PtMg₃N (Pm-3m, cubic) | r2SCAN | wavelength of the reflectance dip: 700 nm | reflectance at the dip minimum: 22 %
Sc6TeSe5 (C2/m) | r2SCAN | wavelength of the reflectance dip: 470 nm | reflectance at the dip minimum: 8 %
Al₂IrCr₂B₂ (Cmmm, orthorhombic) | r2SCAN | wavelength of the reflectance dip: 600 nm | reflectance at the dip minimum: 46 %
SnCu₂Y₂Si (P-6m2, hexagonal) | r2SCAN | wavelength of the reflectance dip: 440 nm | reflectance at the dip minimum: 31 %
GaPdGe (F-43m, cubic) | r2SCAN | wavelength of the reflectance dip: 650 nm | reflectance at the dip minimum: 52 %
Ir₃Zr (P6₃/mmc, hexagonal) | r2SCAN | wavelength of the reflectance dip: 500 nm | reflectance at the dip minimum: 50 %
ordered Hf₀.₅Zr₀.₅Au₃ (Pmm2, orthorhombic) | r2SCAN | wavelength of the reflectance dip: 410 nm | reflectance at the dip minimum: 39 %
Pt₂Ta₄C (Fd-3m, cubic) | r2SCAN | wavelength of the reflectance dip: 410 nm | reflectance at the dip minimum: 43 %
Zr₃C₂N (C2/c, monoclinic) | r2SCAN | wavelength of the reflectance dip: 630 nm | reflectance at the dip minimum: 24 %
Ac₂CaSi₂ (P4/mbm, tetragonal) | r2SCAN | wavelength of the reflectance dip: 480 nm | reflectance at the dip minimum: 44 %
YSc2Ag (Immm) | r2SCAN | wavelength of the reflectance dip: 670 nm | reflectance at the dip minimum: 49 %
RhFeTi₂ (P4/mmm, tetragonal) | r2SCAN | wavelength of the reflectance dip: 460 nm | reflectance at the dip minimum: 48 %
Ga₄Au₃MgY₂ (P-4m2, tetragonal) | r2SCAN | wavelength of the reflectance dip: 410 nm | reflectance at the dip minimum: 47 %
BiTiHfAs (P-6m2, hexagonal) | r2SCAN | wavelength of the reflectance dip: 700 nm | reflectance at the dip minimum: 45 %
BaAuAl6 (P4/mmm) | r2SCAN | wavelength of the reflectance dip: 700 nm | reflectance at the dip minimum: 47 %
ordered Sn₀.₇₅Ge₀.₂₅Te (P4/mmm, tetragonal) | r2SCAN+rVV10 | wavelength of the reflectance dip: 520 nm | reflectance at the dip minimum: 71 %
CuHfBaAs₃ (Cmcm, orthorhombic) | r2SCAN | wavelength of the reflectance dip: 540 nm | reflectance at the dip minimum: 35 %
ordered K₀.₅Li₀.₅Se (I-42d, tetragonal) | r2SCAN+rVV10 | wavelength of the reflectance dip: 520 nm | reflectance at the dip minimum: 4 %
ordered YGe₀.₂₅Si₀.₇₅ (Pmm2, orthorhombic) | r2SCAN | wavelength of the reflectance dip: 720 nm | reflectance at the dip minimum: 40 %
La₈AsSe₄S₃ (R-3m, rhombohedral) | r2SCAN+rVV10 | wavelength of the reflectance dip: 560 nm | reflectance at the dip minimum: 11 %
Au₃Pd₃Zr₂ (R32, rhombohedral) | r2SCAN | wavelength of the reflectance dip: 440 nm | reflectance at the dip minimum: 44 %
Al₃Ru₄Ge (Pmmm, orthorhombic) | r2SCAN | wavelength of the reflectance dip: 610 nm | reflectance at the dip minimum: 22 %
IrCoSrB₂ (I-4m2, tetragonal) | r2SCAN | wavelength of the reflectance dip: 460 nm | reflectance at the dip minimum: 28 %
ZnCo₈ (I4/mmm, tetragonal) | r2SCAN | wavelength of the reflectance dip: 430 nm | reflectance at the dip minimum: 53 %